B2PN, two-dimensional structure, biaxially strained in plane by +3% by MACE-MPA-0 (machine-learned potential) (remark: doubtful: it relaxed to a cell whose proportions differ from the given one's by over 8%) → energy relative to the unstrained structure 32.59 meV per atom, mean in-plane 2D stress (positive = tensile) 4.764 N/m
TaNS (C2/m) by SCAN (remark: doubtful: it includes the strain energy of another functional's geometry) → ΔEf -0.96 eV/atom
HfZrSnSe6 (P3m1) by SevenNet-0 (machine-learned potential) (remark: without LO-TO splitting) → ω_max(Γ) 165 cm⁻¹
HgZnGaSb2 (P2/m), under an applied pressure of 4 GPa by PBE → density of states within about 0.2 eV of the Fermi energy 0.389 states/eV per atom
InGaSb2 (Cm) by PBEsol+SOC (remark: doubtful) → Fermi velocity averaged over the Fermi surface 8.514 10⁵ m/s
W2RuAl5 (P4/mmm), [100]–[001] shear strain: +2.25% by PBEsol → density of states within about 0.2 eV of the Fermi energy 0.560 states/eV per atom, shear stress τ 2.240 GPa
Li2CdSnGe2 (R3m) by PBE → cell volume per atom 22.3 Å³/atom
WC (Cmcm), -2.4% uniaxial strain along [100] by PBEsol → unit-cell edge length a 2.951 Å, lattice constant b 9.877 Å, unit-cell edge length c 2.998 Å, mass density 14.89 g cm⁻³, mean nearest-neighbor separation 2.112 Å, shortest bond length from C to its first coordination sphere 2.112 Å [experiment: unstrained WC (hexagonal, P-6m2): density = 15.77 g/cm³ (X-ray density)]
Pb2ZrTiO6 (P4mm), +0.75% uniaxial strain along [100] by PET-OMAD-S+D3(BJ) (machine-learned potential) → energy relative to the unstrained structure 0.365 meV per atom, σ (uniaxial, tension positive) 1.247 GPa
RbNaPb2Cl6 (P4/mmm) by revPBE+D3(BJ) (remark: doubtful: it includes the strain energy of another functional's geometry) → ΔEf -1.43 eV/atom
GeSiS2Se2 (C2), ordered, space group C2, 67% unlike pairs by HSE06 → calculated electronic band gap 2.54 eV
Hf2ZrTiO8 (I-42m) by revPBE → calculated Eg^dir 3.455 eV
Pb2HgSeTe2 (P3m1) by PBEsol → mass density 6.684 g cm⁻³, mean nearest-neighbor separation 2.885 Å, unit-cell edge length a 4.555 Å, unit-cell edge length c 13.12 Å, mean distance between the lead site and the 4 closest atoms 3.067 Å
NiIn2 (I4/mcm) by PBEsol (remark: doubtful) → density of states within about 0.2 eV of the Fermi energy 0.466 states/eV per atom
LaPdSb2 (P4/nmm), fixed LaAgSb2 cell by PBEsol → density of states within about 0.2 eV of the Fermi energy 0.797 states/eV per atom
ZrTa3Nb4N8 (P3m1), under an applied pressure of 6 GPa by r²SCAN → ΔV/V0 -1.732 %
CoFe (R-3m) by PBEsol → Fermi velocity averaged over the Fermi surface 2.643 10⁵ m/s, maximum site-projected spin moment 2.347 μB [experiment: Fe0.5Co0.5 (B2, Pm-3m): ordered moment = 3 μB (for Fe, ordered alloy, approximate value, polarised neutron diffraction)]
SrPbSn2O6 (Amm2), +3% uniaxial strain along [010], other dimensions held by PBE → me* 0.57 m₀
Ge4S2SeTe (Cm) by rev-vdW-DF2 → direction-averaged hole mass mh (harmonic mean) 0.493 m₀, energy relative to the Pm ordering with 22% unlike pairs -0.161 meV per atom
TiGe (P63/mmc) by PET-MAD-S 1.6 (machine-learned potential) → cell volume per atom 21.8 Å³/atom
Al2AsN (Cm), (010)-plane biaxial strain: +1% by r²SCAN → longest N–neighbour distance in the first coordination sphere 2.075 Å, strain along the (010) plane normal -0.619 %
Pb2ZrNbO6 (P4/mmm) by MACE-MPA-0 (machine-learned potential) → cell volume per atom 14.4 Å³/atom
TaNb3P4 (C2/m) by PBEsol → mean distance between the phosphorus site and the 6 closest atoms 2.525 Å
CdSiNCl (P3m1) by rev-vdW-DF2 → mass density 4.378 g cm⁻³, mean nearest-neighbor separation 2.101 Å, unit-cell edge length a 3.156 Å, unit-cell edge length c 16.70 Å, mean distance between the N site and its first-shell neighbors 1.996 Å